Simulation summary

- Ti2ZnCdMg4 (space group P4/mmm), (2+2) SL: SevenNet-0 (machine-learned potential) formation energy from the elements 0.07 eV per atom
- ordered Ag2In0.5Ga0.5 (space group Amm2), (1+1) SL: DFT (PBEsol) formation energy from the elements -0.05 eV per atom
- dicobalt carbide (space group Pnnm): RPA@PBEsol (remark: doubtful: it includes the strain energy of another functional's geometry) formation energy from the elements 0.25 eV per atom [lab value: formation enthalpy 16.8 kJ/mol (298 K)]
- HfZrTeSe (space group Pm), (1+1) SL: r2SCAN meta-GGA formation energy from the elements -1.07 eV per atom
- Hf2Zr2C (space group P4mm), (2+2) SL: PET-OMAD-S (machine-learned potential) formation energy from the elements -0.32 eV per atom
- NaSrSb (space group F-43m): vdW-DF (remark: doubtful: it includes the strain energy of another functional's geometry) formation energy from the elements -0.91 eV per atom
- CaCe3S4 (space group Cmmm): TM (remark: doubtful: it includes the strain energy of another functional's geometry) formation energy from the elements -2.13 eV per atom
- Na2NiCuAs2 (space group P-6m2): DFT (PBEsol) formation energy from the elements -0.18 eV per atom